Calculated properties

When an O atom (of a hydroxyl; neighbours Ga at 1.96 Å (which has 5 O), In at 2.37 Å (5 O), In at 2.40 Å (6 O); H at 0.976 Å; 0.98 Å from the defect) at interstitial H (charge +1; as a hydroxyl; nearest metals Ga at 2.4 Å, In at 2.6 Å, In at 2.7 Å, In at 3.0 Å and Ga at 3.3 Å) in a-In–Ga–Zn–O with cation ratio In:Ga:Zn = 2:2:1 (broadening width 1 eV, energies corrected to reproduce the experimental peak in ZnO) is calculated with r2SCAN with a full core hole (remark: not checked against measurements; a learned potential made the glass; includes a lasting rearrangement of the glass), the O K-edge XANES peak height (absolute cross section, peak 1 of 3) is 1.92 Mb, the oxygen K-edge photoabsorption cross section at peak 2 of 3 is 0.68 Mb and the σ_peak (O K-edge XAS, peak 3 of 3) is 0.50 Mb.
When a N–H defect pair (N_{O}–H_{i}) in MgO (lowest formation energy configuration for each q) is calculated with HSE06 hybrid DFT (remark: the supercell may bias an open shell's anisotropy; not checked against measurements), the ε(+1/0) − E_VBM at ΔV/V = -1.5% (hydrostatic) is 0.763 eV, the ε(+1/0) − E_VBM at ΔV/V = +1.5% (hydrostatic) is 0.800 eV, the thermodynamic transition level +1/0 above the valence band edge for -2% biaxial strain on (001), in the most stable defect orientation is 0.717 eV, the thermodynamic transition level +1/0 above the valence band edge for +2% biaxial strain on (001), in the most stable defect orientation is 0.808 eV, the thermodynamic transition level (+1/0) relative to the valence band maximum, uniaxial stress along [110] giving -1% strain, energetically preferred orientation is 0.759 eV and the thermodynamic transition level (+1/0) relative to the valence band maximum, uniaxial stress along [110] giving +1% strain, energetically preferred orientation is 0.747 eV.
When the isolated neutral Ar–Ba diatomic system (ΔE = E_pair − ΣE_atom, lowest electronic state identified) is calculated with scalar-relativistic MP2 (remark: not checked against measurements), the V(r = 0.4 Å) is 3188.2 eV, the V(r = 0.45 Å) is 2326.3 eV, the V(r = 0.5 Å) is 1744.1 eV, the V(r = 0.6 Å) is 1005.0 eV, the V(r = 0.7 Å) is 612.4 eV and the V(r = 0.8 Å) is 400.3 eV.
When wurtzite Al0.67Sc0.33N containing 8.33 at.% lutetium relative to total cations (stress-free, Al28Sc16Lu4N48 SQS supercell, one configuration) is calculated with DFT-LDA (remark: not checked against measurements), the cell parameter a is 3.304 Å and the cell length c is 4.910 Å.
We ran r2SCAN meta-GGA on a Zn atom (neighbours O at 1.93, 1.98, 2.02 and 2.04 Å; nearest metal Ga at 2.82 Å; 3.84 Å from the defect) at an O vacancy (charge +1; the missing O was bonded to 1 In and 2 Ga; nearest metals Ga at 1.6 Å, Ga at 2.8 Å, In at 2.8 Å, In at 2.9 Å and Zn at 3.2 Å) in a-In–Ga–Zn–O with cation ratio In:Ga:Zn = 1:2:1 (remark: a learned potential made the glass; this form is never the stable one in HSE06) and found that its integrated s spin density within the atom's PAW sphere is 0.003 electrons, its p component of the local spin magnetization in the PAW sphere is 0.000 electrons and its d-orbital spin population in the atom's PAW sphere is 0.002 electrons.
When an ordered monolayer of the alcohol C4H10O (R-OH → RO* + H*, R = butyl, H* on a surface anion) on bare m-HfO2(-111) surface (packing density 2.29 molecules/nm², 1 per supercell) is calculated with r2SCAN+rVV10 on rev-vdW-DF2 geometries (remark: this kind of calculation missed its lab check; such changes were mostly too negative), the change in work function after coating, taken as the vacuum-level step with band bending neglected is -0.68 eV.
When *CH2CHCH2 + *O → *CH2CHCH + *OH on Co(0001) is calculated with rev-vdW-DF2, the C-H bond length in the transition state (breaking bond) is 1.46 Å, the forming H-O bond distance at the TS is 1.25 Å, the modulus of the imaginary harmonic frequency of the transition structure on a rigid slab is 1494 1/cm, the net Bader charge on the adsorbate in the activated complex is -1.34 e and the zero-point energy correction to the forward activation energy is -0.13 eV.
When a Ga atom (bonded to 4 O; 3.16 Å from the defect) at interstitial H (charge -1; as H on metal; nearest metals Zn at 1.6 Å, Zn at 1.9 Å, In at 2.5 Å, Zn at 2.7 Å and In at 2.8 Å) in InGaZnO4 quenched into the amorphous state at 3 K ps⁻¹ is calculated with r2SCAN meta-GGA (remark: not checked against measurements; a learned potential made the glass; usually not the lowest form at this charge; includes a lasting rearrangement of the glass; without the cell's charged background, about 0.2 eV higher per unit of positive charge; with the core hole its sign may differ), the initial-state contribution to the Ga 1s binding energy shift from the average over Ga atoms in the defect-free film is -0.06 eV and the initial-state gallium 1s core-electron binding energy minus that of the same atom without the defect is -0.01 eV.
When a N substitutional on O in corundum (Al2O3) (charge q = 0, spin moment 1 μ_B, n_def = 1×10²⁰ cm⁻³, orientationally averaged) is calculated with HSE06 (partly with r2SCAN force constants) + T-matrix and Boltzmann transport (remark: the same calculation in r2SCAN missed its lab check; leaves out scattering by the defect's spin or reorientation), the κ_L (300 K, defect mass perturbation only) is 37.3 W/m-K and the lattice thermal conductivity at 300 K with defect scattering from force-constant changes only is 36.3 W/m-K.
We ran r2SCAN+rVV10 on the reaction SiH2Cl* → SiH2* + Cl* (decomposition of an adsorbed fragment; the group's Cl moves to a surface Si atom that is three or more bonds from its site, and its Si atom bonds to a surface Si atom that is two bonds from its site) at the two atoms of one dimer (Si-SiH2Cl and Si-Cl) on otherwise clean Si(001)-2×1 with one Ge atom at the nearest like top-layer site not bonded to the site (surface supercell of 2.36 nm²) (remark: the path was followed in a higher electronic state) and found that its ZPE(final state) − ZPE(initial state) is 0.00 eV.
We ran r2SCAN meta-GGA on Zn at the Σ3 (111)[1-10] symmetric tilt grain boundary (coherent twin) in fcc Cu (1.51 solute atoms per nm²) (remark: this method missed its lab check; the solute's site lies off the boundary plane) and found that its strongest-binding-site segregation energy, relative to the most stable site in bulk Cu (negative if bound) is 0.00 eV.
When the aqueous conversion of [WO2(C2H4NO2)(C2H5NO2)(OH)] (distorted octahedral, singlet, ligand bound by 1 amine N and 2 carboxyl O, protonated at amine N) to [WO2(C2H4NO2)2] (octahedral, singlet, ligand bound by 2 amine N and 2 carboxyl O) (balanced by liquid water; ligand, in any protonation state: glycinate) is calculated with PBE0-D3(BJ)/SMD//B3LYP-D4 with no outer waters (remark: not checked against measurements), the Gibbs energy change under standard-state conditions at 25 °C is 6.3 kJ mol⁻¹.
We ran transition-state theory on ωB97M-V//r2SCAN+rVV10 on BCl3 adsorbed on Si(110), with one H on each top Si atom (1.25 nm² cell, gas at 10 Pa) (remark: not checked against measurements) and found that its log10 of the equilibrium fractional coverage by the intact molecule at 250 °C, ignoring reactions is -8.8.
We ran DFT (PBEsol) on the band of the O-C stretch of CH3 bonded to O (mixed with the Si-O stretch of O bonded to C and Si; skeletal bend at Si bonded to four O; 8 modes per cell) on alpha-cristobalite SiO2 (101) surface carrying 4.9 × 10¹⁴ OCH3/cm² (simulation cell of 1.6 nm²) (remark: such values missed their lab check in r2SCAN+rVV10) and found that its ω_harm (intensity-weighted mean) is 1121 1/cm.
We ran a collision-limit estimate on CCSD(T)//PBE0-D3(BJ) on the gas-phase reaction AuMe(PF3) → AuMe + PF3 (remark: not checked against measurements) and found that its upper bound on log10(k∞/s⁻¹) at 200 °C is 2.9, its upper bound on log10(k∞/s⁻¹) at 300 °C is 5.5 and its upper bound on log10(k∞/s⁻¹) at 400 °C is 7.3.
When tetragonal NbAl3 (I4/mmm, tetragonal) (tetragonal D0_22-ordered, space group I4/mmm (No. 139)) is calculated with r2SCAN meta-GGA, the Bader charge of Nb (on the site beside 12 Al) is -0.64 e and the Bader charge of Al (on the site beside 4 Nb and 8 Al) is 0.34 e.
When tetrakis(dimethylamido)molybdenum adsorbed on a full inhibitor layer of acetic acid (bound by AcOH → C2H3O2* + ½ H2; 5.6 per nm²), less one molecule per cell, on clean TiN(100) (supercell area of 1.78 nm²) is calculated with r2SCAN+rVV10 (remark: not checked against measurements; its electronic state is in doubt), the adsorption energy of the intact molecule, negative when bound is -1.06 eV.
We ran r2SCAN-D4//PBE0-D3(BJ) on the gas-phase reaction P(OiPr)3 + NH3 → P(NH2)(OiPr)2 + iPrOH (remark: not checked against measurements; the barrier from the reactants' complex may be much higher) and found that its single-step enthalpy barrier at 298 K from separated reactants is 197.6 kJ mol⁻¹.
When the reaction Ru(cod)(CO)3* + O* → Ru(CO)3* + cyclo[CH(O)CH2CH2CHCHCH2CH2CH]* on Ru(0001) (cod: 1,5-cyclooctadiene) is calculated with harmonic transition-state theory on optB88-vdW//rev-vdW-DF2 (remark: the same calculation in rev-vdW-DF2 missed its lab check on barriers; a ligand is bound by another atom than usual; the barrier may be too low, as DFT didn't follow the whole path; a much lower path may exist; only an estimate, as no saddle converged), the log10 of the forward rate coefficient in s⁻¹ per surface site at 200 °C, for unit coverages of the reactants is -25.1, the log10 of the forward rate coefficient in s⁻¹ per surface site at 300 °C, for unit coverages of the reactants is -18.3 and the log10 of the forward rate coefficient in s⁻¹ per surface site at 400 °C, for unit coverages of the reactants is -13.5.
We ran HSE06 hybrid DFT on Y,F-codoped monoclinic Hf0.5Zr0.5O2 (P21/c) with Y on 6.25% of cation sites and F on 3.12% of anion sites (stress-free, Hf15Zr15Y2O62F2 SQS supercell, one configuration) (remark: not checked against measurements) and found that its calculated band gap (counting any defect levels) is 5.5 eV.
When the gas-phase dissociative electron attachment e⁻ + GaMe2(PH3) → GaMe(PH3) + CH3⁻ is calculated with B2GP-PLYP-D3(BJ)//ωB97X-D3(BJ) (remark: not checked against measurements), the thermodynamic threshold (T = 0 K) is 1.59 eV.
When the initial uptake of AsH3 with no inhibitor on bare Si0.5Ge0.5(100), with buckled dimers (p(2×2)) versus amorphous SiO2 with 4.1 OH per nm² (precursor partial pressure 10 Pa) is calculated with transition-state theory on HSE06-D3(BJ)//r2SCAN+rVV10 (no better than guessing on published processes) (remark: r2SCAN+rVV10 missed its lab check on sticking probabilities; first steps on ideal surfaces, not a film's selectivity; one patch of a glass that a learned potential made; the limits are for a further step that takes 1 s or no time; the slab has a lower form; this approach missed its lab check on selectivity; uptake on bare SiGe may be too low), the log10[r_uptake(bare SiGe)/r_uptake(SiO2)] at 400 °C (lower bound) is 13.6, the log10[r_uptake(bare SiGe)/r_uptake(SiO2)] at 500 °C (lower bound) is 10.2, the log10[r_uptake(bare SiGe)/r_uptake(SiO2)] at 600 °C (lower bound) is 7.5, the upper limit of log10 uptake-rate selectivity for bare SiGe over SiO2 at 400 °C is 20.4, the upper limit of log10 uptake-rate selectivity for bare SiGe over SiO2 at 500 °C is 18.0 and the upper limit of log10 uptake-rate selectivity for bare SiGe over SiO2 at 600 °C is 16.2.
We ran DFT-LDA on strontium-doped ZrO2 in the polar Pca2_1 phase, Sr on 3.12% of cation sites with compensating V_O on 1.56% of O sites ((001) film with ε_xx = ε_yy = +2% in the film plane, one quasirandom Zr31SrO63 supercell, monodomain, index 1 for the long axis, index 3 for the polarization direction relative to fluorite) (remark: not checked against measurements) and found that its piezoelectric coefficient e33 is -2.24 C/m², its piezoelectric coefficient e31 is -2.04 C/m², its piezoelectric coefficient e32 is -1.99 C/m², its piezoelectric coefficient e15 is -0.41 C/m² and its piezoelectric coefficient e24 is 0.56 C/m².
We ran rev-vdW-DF2 on Rh(CO)* dissociation into Rh* and CO* on O-precovered Rh(111) (7.9 O/nm²) (A = 1.01 nm²) (remark: this method missed its lab check on clean surfaces' barriers; the layer rearranges into a higher form than its reference, and a lower one may exist; the search may have missed a lower arrangement of the layer) and found that its forward barrier E_a,fwd, referenced to the adsorbed reactant is 0.73 eV, its reverse barrier height, E_b,rev, from products at infinite separation on the surface is 0.80 eV and its change in transition-state energy from the clean surface, with both energies relative to the gas is 1.44 eV.
We ran ωB97M-V/SMD//B3LYP-D4 on the aqueous cleavage of the Si-O bond of Si(OH)3-OSi(OH)3 (a cluster model of SiO2) by water (helped by NH4⁺) (3 additional explicit H₂O, etchant at 1 mol L⁻¹, associative reaction path) (remark: this method missed its lab check) and found that its effective activation Gibbs energy at 25 °C (maximum rise above the lowest preceding minimum, reactants included) is 83.7 kJ mol⁻¹, its log10 of the Eyring rate constant per bond (s⁻¹) at 25 °C and 1 M etchant is -1.9 and its log_10 of the per-bond second-order Eyring rate constant (M⁻¹ s⁻¹) at 25 °C in the dilute limit is -1.9.
We ran RPBE//rev-vdW-DF2 on the reaction WH2Cp2* + O* → WH2(cyclo[CCHCHCHCH])(Cp)* + OH* on W(110) (remark: the barrier may be far too high, as the path may not begin at the reactant's lowest pose) and found that its activation energy E_a (reference: reactants adsorbed separately) is 1.96 eV.
We ran rev-vdW-DF2 on the reaction BH3* + F* → BH2* + HF* on Mo(111) (remark: not checked against measurements) and found that its ΔE_rxn (species adsorbed separately) is 1.27 eV.
We ran ωB97M-V//ωB97X-D3(BJ) on the gas-phase dissociation Ni(NMe2)2 → Ni(NMe2) + NMe2 (remark: not checked against measurements; a ground state's spin is unsure) and found that its bond dissociation energy (BDE) at 0 K is 2.80 eV.
We ran HSE06-D3(BJ) on the band of the Al-N stretch of NH2 bonded to Al (mixed with the motion of the slab's own bonds; one mode per cell) at the reacting site after the step N-H* + HfCl4 → N-HfCl3* + HCl on AlN(10-10) passivated with one NH2 group on every outermost Al and one H atom on every outermost N (simulation cell of 0.9 nm²) (remark: the product may have lower forms) and found that its harmonic frequency ω is 744 1/cm.
We ran r2SCAN with semicore states on an O atom (bonded to 1 In and 3 Ga at 1.85 to 2.29 Å) in amorphous In-Ga oxide (In:Ga = 1:5) (defect-free, quenched sample 2) (remark: such values missed their lab check; a learned potential made the glass) and found that its oxygen-17 quadrupolar coupling C_Q is -4.02 MHz.
We ran PBEsol on HSE06 geometries on a B–O defect pair (B_{C}–O_{i}) in 4H-SiC (P63mc, hexagonal) (4H polytype, charge +2, spin 1/2, on the quasi-cubic site of C, about Cs symmetry, nucleus: Si with 4 C at 1.85 to 1.89 Å, 4.46 Å from the atom with the most spin, mean of 2 alike) (remark: the isotropic part lacks core polarization) and found that its ²⁹Si a_iso is -5.84 MHz and its A_dip(²⁹Si) (A∥ = A_iso + 2A_dip) is -2.11 MHz.
We ran r2SCAN+rVV10 on a free-standing (001) film of 6 cation layers cut from monoclinic (P21/c) ZrO2 (with 2 HCl taken up on each face per 27 Å² cell) (remark: not checked against measurements) and found that its cation Bader charge averaged over cation layer 1 on both sides (layer 1 = outermost) is 2.64 e, its cation Bader charge averaged over cation layer 2 on both sides (layer 1 = outermost) is 2.67 e and its cation Bader charge averaged over cation layer 3 on both sides (layer 1 = outermost) is 2.67 e.